DFT results

tetragonal intermetallic CaRu₄Sn₆ (I4̄2m), (001) slab, 4.9 Å thick
functional: r2SCAN
work function: 4.5 eV

intermetallic Ag₃Al, slab cut parallel to the (112̄0) plane, ~9 Å thick
functional: HSE12s
remark: doubtful
work function: 4.2 eV

Zr2Ru3PdSi3 (Amm2), (010) surface, 5.4 Å film
functional: r2SCAN
work function: 3.8 eV

hexagonal intermetallic YScIr (P6̄2m), (101̄0) slab, 18.3 Å thick
functional: r2SCAN+SOC
work function: 2.9 eV